{"compound": "Sn solute at the Σ9(114)[1-10] STGB in fcc Ir", "system": "1.25 nm² per solute atom", "method": "GGA-PBEsol", "remark": "only its sign in r2SCAN was checked against measurements; the parted cell's thin grains changed as it relaxed", "Rice-Wang change in the work of separation per solute atom (negative if embrittling) (solute at its most stable site on either fracture surface) [eV]": -1.82}
{"compound": "platinum (Pt)", "space_group": "Fm-3m", "system": "[111] tensile deformation with full transverse and shear relaxation", "method": "r²SCAN", "remark": "a lower, probably false magnetic state was set aside; past the first instability in r2SCAN", "strain energy (at 20% tensile strain) [meV/atom]": 242.6, "strain energy (at 22.5% tensile strain) [meV/atom]": 292.1, "strain energy (at 25% tensile strain) [meV/atom]": 341.7, "strain energy (at 27.5% tensile strain) [meV/atom]": 390.9, "strain energy (at 30% tensile strain) [meV/atom]": 439.2}
{"compound": "amorphous In-Ga-Zn oxide (In:Ga:Zn = 1:1:4)", "system": "In atom (bonded to 5 O; 3.81 Å from the defect) at an O vacancy holding one H (charge +1; as H on metal; the missing O was bonded to 1 In and 3 Zn; nearest metals Zn at 1.8 Å, Zn at 1.8 Å, Zn at 2.0 Å, In at 2.4 Å and Ga at 3.6 Å)", "method": "r²SCAN", "remark": "such values missed their lab check, which had only other elements; a learned potential made the glass", "quadrupole coupling C_Q of ¹¹⁵In [MHz]": 233, "field-gradient asymmetry η": 0.62}
{"compound": "hydroxylated β-Ga2O3(010), with 5.8 terminal OH and 5.8 bridging OH per nm²", "system": "reaction O-H* + Ta(NMe2)5 → O-Ta(NMe2)4* + HNMe2 (first ligand exchange), 1.37 nm² cell", "method": "ωB97M-V//r²SCAN+rVV10", "remark": "not checked against measurements; other bonds change too", "reaction energy (from the separated reactants to the separated products) [eV]": -0.93, "reaction energy (from the separated reactants to the adsorbed products, before desorption) [eV]": -1.42, "desorption energy of the gaseous product [eV]": 0.49}
{"compound": "polar orthorhombic (Pca21) HfO2 with La on 3.12% of the cation sites and P on 3.12% of the cation sites", "system": "stress-free, one quasi-random Hf30LaPO64 cell, uniform polarization reversal through the tetragonal structure", "method": "HSE06 on r²SCAN+rVV10 geometries", "remark": "not checked against measurements; the tetragonal structure is distorted", "switching barrier [meV per formula unit]": 34.1}
{"compound": "NH₂/H-terminated AlN(10-10) (one NH₂ on each surface Al, one H on each surface N)", "system": "band of the scissor of NH2 bonded to Al (6 modes per cell) at the reacting site before the step N-H* + MoO2Cl2 → N-MoO2Cl* + HCl, A_cell = 0.9 nm²", "method": "GGA-PBEsol", "remark": "not checked against measurements; rough, from few k-points", "infrared intensity (per cell, summed over both in-plane directions) [km/mol]": 9.9}
{"compound": "pristine Si-N bond near the interface of nitrided SiO₂ on the Si(110) substrate", "system": "0.2 Å into the amorphous SiO2 from interface 1, total charge 0, reaction: Si-N + H2 → Si-H + H-N", "method": "HSE06 + transition-state theory with a kT/h prefactor", "remark": "one path at one site in one model; may include a change elsewhere in the stack; not checked against measurements", "log10 of the zero-point-corrected forward rate per second (at 125 °C)": -0.3, "log10 of the zero-point-corrected forward rate per second (at 400 °C)": 5.3, "log10 of the zero-point-corrected reverse rate per second (at 125 °C)": -9.5, "log10 of the zero-point-corrected reverse rate per second (at 400 °C)": -0.1}
{"compound": "thermal ALD of Ni on Ni(111) from Ni(iPr-dad)2, then H2", "system": "doses: 10 Pa for 2 s then 100 Pa for 10 s, with 5 s purges, iPr-dad: 1,4-diisopropyl-1,4-diazabutadiene", "method": "a mean-field microkinetic model on optB88-vdW//rev-vdW-DF2 (worse than guessing on published processes)", "remark": "this model missed its lab check; the model has no sink for the precursor's carbon, so any that stays limits growth", "lowest temperature of the ALD window (scanned from 50 to 400 °C) [°C]": 275}
{"compound": "GeSe (amorphous)", "system": "reaction Ge-Ge + H2 → Ge-H + H-Ge of one molecule with one Ge-Ge bond, lowest among the bonds of this kind examined", "method": "r²SCAN on r²SCAN+rVV10 geometries", "remark": "barely checked against measurements; a learned potential made the glass; probably about 0.2 eV too low, to judge by coupled cluster on molecules", "transition-state energy (relative to the free gas and the empty glass) [eV]": 0.96}
{"compound": "hydroxylated (0001) slab of hexagonal La₂O₃ (OH coverage: 10.0 nm⁻²)", "system": "C atom (in CH3AlCl; bonded to 3 H and Al) of the adsorbed product of the step O-H* + AlMe2Cl → O-AlMeCl* + CH4, θ = 0.83 nm⁻²", "method": "PBEsol ΔSCF on r²SCAN+rVV10 geometries", "remark": "its lab check passed, but had no case like this; one of several forms of this termination; the surface is metastable, as it has a lower form; the product may have lower forms; a little less sure, as it converged slowly", "core-level C 1s binding energy (from the vacuum level of the adsorbate-free surface, calibrated to one measured line) [eV]": 287.62}
{"compound": "bare GaN(10-10) surface", "system": "Al atom (bonded to 3 Cl, and to 2 N and Ga of the surface) of intact adsorbed AlCl3, θ = 1.01 nm⁻²", "method": "r²SCAN ΔSCF on r²SCAN+rVV10 geometries", "remark": "its lab check passed, but had no case like this; its calibration, in a metal, may not carry over; at best metastable, as a reacted form is lower", "core-level Al 2p3/2 binding energy (from the vacuum level of the adsorbate-free surface, calibrated to one measured line) [eV]": 80.10}
{"compound": "Al₂O₃ on (0001)-oriented GaN", "system": "N vacancy (charge +3; 0.9 Å into the GaN from the interface at the N face (000-1) of GaN; nearest its centre are Ga at 2.4 Å, Ga at 2.4 Å and Ga at 2.5 Å) in a stack", "method": "PBEsol on HSE06 geometries", "remark": "atoms' shifts narrowly missed their lab check; one small model of the interface; the glass has partly ordered", "initial-state Ga 2p binding-energy shift caused by the defect (mean over 2 atoms 2.4 Å from the defect's centre) [eV]": 2.01, "initial-state Ga 2p binding-energy shift caused by the defect (one atom 2.5 Å from the defect's centre) [eV]": 2.00, "initial-state Al 2p binding-energy shift caused by the defect (one atom 2.5 Å from the defect's centre) [eV]": 1.03, "initial-state O 1s binding-energy shift caused by the defect (one atom 2.5 Å from the defect's centre) [eV]": 1.58, "initial-state O 1s binding-energy shift caused by the defect (one atom 2.6 Å from the defect's centre) [eV]": 1.16, "initial-state O 1s binding-energy shift caused by the defect (one atom 2.8 Å from the defect's centre) [eV]": 1.41}
{"compound": "4H-silicon carbide", "space_group": "P6₃mc", "system": "Fᵢ–V(Si) complex, 4H polytype, charge -3, Cs symmetry, local vibrational mode: the only one, mainly a stretch of C-F", "method": "PBEsol at r²SCAN's lattice", "remark": "may lie within the host's longitudinal optical band", "harmonic wavenumber [cm-1]": 992}
{"compound": "bare β-Si3N4(0001)", "system": "intact adsorbed C2H4, coverage 0.67 per nm²", "method": "r²SCAN on r²SCAN+rVV10 geometries", "remark": "the surface is metastable, as it has a lower form", "shift of the vacuum level by the adsorbate (relative to the adsorbate-free surface) [eV]": -0.32}
{"compound": "bixbyite indium(III) oxide", "system": "Ir(In) center, at the In site with 6 O neighbors (average distance 2.18 Å), spin moment 2 μB in the +2 charge state and 1 μB in the +1 charge state", "method": "r²SCAN", "remark": "from an extrapolated curve; such barriers missed their lab check, and real ones can be far lower", "classical capture barrier from the configuration-coordinate curves (electron capture at charge +2) [eV]": 0.04}
{"compound": "the reaction H2O* → OH* + H* on Al/Cu-terminated η2-CuAl(001) (axes b < c < a)", "method": "optB88-vdW//rev-vdW-DF2", "remark": "not checked against measurements", "reaction energy (each species adsorbed separately) [eV]": -1.07}
{"compound": "molybdenum vacancy near the interface of amorphous HfO₂ on monolayer MoS₂", "system": "3.0 Å into monolayer MoS₂ from interface 1, site bonded to 6 S", "method": "HISS", "remark": "one site in one model; a metastable level in HSE06; the carrier is trapped on other atoms nearby; not converged with the cell's size; the same calculation in HSE06 missed its lab check", "transition level above valence band of monolayer MoS2 (-1/-2) [eV]": 1.55}
{"compound": "pyridine adsorbed on bare tetragonal SrTiO3(001), SrO-ended", "system": "coverage 0.83 per nm², intact", "method": "ωB97M-V//r²SCAN+rVV10", "remark": "the real surface's reconstruction is left out", "adsorption energy (negative if bound) [eV]": -0.77}
{"compound": "TiN (100) (bare starting surface, added hydrogen coverage 11.2 nm⁻²)", "system": "recoil ejection of NH3 from the surface, entire NH₃ fragment knocked perpendicularly away from the surface, initially held by 1 N–Ti bond with its N atom 0.49 Å lower than the highest atom, lateral cell area 0.71 nm², 0 K", "method": "r²SCAN molecular dynamics", "remark": "not checked against measurements; may be off, as the trajectory didn't conserve energy well", "outward kinetic energy left to the NH3 once it has escaped (estimated after a recoil of 1.129 eV) [eV]": 0.01}
{"compound": "homogeneous gas reaction SiCl(CH₃)₃ + SiF₂ → CH₃Si(CH₃)₂SiClF₂ (bond insertion)", "method": "ωB97X-D3(BJ)", "Hirshfeld charge on the less positive Si at the reaction site in the product [e]": 0.30, "Hirshfeld charge on the more positive Si at the reaction site in the product [e]": 0.39}
{"compound": "Ge(100)-(2×1), with one H on each dimer atom", "system": "reaction Ge-H* + Ti(OiPr)4 → Ge-Ti(OiPr)3* + iPrOH (ligand exchange on a hydrogen-ended surface), 1.28 nm² cell", "method": "HSE06-D3(BJ)//r²SCAN+rVV10 with a ωB97M-V cluster correction", "remark": "not checked against measurements; the saddle may be that of another motion", "overall barrier (largest rise from any state to a later one, desorption included) [eV]": 0.93}
{"compound": "Ge₄SeS₃", "space_group": "P-1", "system": "Taᵢ center, ordered alloy", "method": "r²SCAN+rVV10", "remark": "this charge state isn't settled", "distance from the Ta atom to its nearest neighbour, S (charge -1) [Å]": 2.50, "distance from the Ta atom to its nearest neighbour, S (charge -2) [Å]": 2.50}
{"compound": "α-aluminum oxide", "space_group": "R-3c", "system": "Mn(Al) center, charge -1, spin 5/2, about C3 symmetry, nucleus: Al with 6 O at 1.90 to 1.93 Å, 2.76 Å from the atom with the most spin", "method": "HSE", "quadrupole coupling eQVzz/h of ²⁷Al [MHz]": 1.23, "field-gradient asymmetry η": 0.00, "net spin on the atom (in its Voronoi cell) [electrons]": 0.000, "net p spin on the atom (in its PAW sphere) [electrons]": -0.001}
{"compound": "clean Re(0001)", "system": "ordered monolayer of the phosphonic acid C12H27O3P (R-PO(OH)2 → RPO3H* + ½ H2, R = dodecyl), coverage 5.08 molecules nm⁻², 1 per surface cell", "method": "rev-vdW-DF2", "remark": "not checked against measurements", "reaction energy per molecule (from the uncoated surface and the gas, negative if favourable) [eV]": -3.21, "reaction energy per area (from the uncoated surface and the gas, negative if favourable) [eV/nm²]": -16.3, "work function of the uncoated surface [eV]": 5.29}